formula; symmetry; system; functional; result; lab value
wurtzite HgTe; No. 186; -; DFT-PBEsol; lowest zone-center optical phonon frequency (negative if imaginary) 18.28 cm-1; -
Sr2RuSnO6; No. 12; -; SevenNet-l3i5 (machine-learned potential); lowest zone-center optical phonon frequency (negative if imaginary) 77.30 cm-1; -
Ga2PAs; No. 31; -; MACE-MPA-0 (machine-learned potential); lowest zone-center optical phonon frequency (negative if imaginary) 75.91 cm-1; -
Pt2Si; No. 139; +1% (001) biaxial strain; DFT-PBE; lowest zone-center optical phonon frequency (negative if imaginary) 138.2 cm-1; -
NaSr2AsCl2; No. 187; -; MACE-MPA-0 (machine-learned potential); lowest zone-center optical phonon frequency (negative if imaginary) 32.94 cm-1; -
GeS; -; 2D sheet, +1.5% uniaxial strain along the shortest lattice vector, other dimensions fixed; DFT-PBE; lowest zone-center optical phonon frequency (negative if imaginary) 84.34 cm-1; -
Y3GaN4; No. 166; -; DFT-PBE; lowest zone-center optical phonon frequency (negative if imaginary) 45.20 cm-1; -
alpha-quartz SiO2; P3221; -; DFT-PBE; "lowest zone-center optical phonon frequency (negative if imaginary) 112.5 cm-1; mean electronic dielectric constant ε∞ 2.418; polarization-averaged long-wavelength refractive index 1.555; birefringence (ne − no) 0.009"; electronic permittivity = 2.4 (α-quartz), refractive index = 1.544 (quartz, at 589 nm, birefringent), size of the birefringence = 0.009 (quartz (amethyst), single crystal)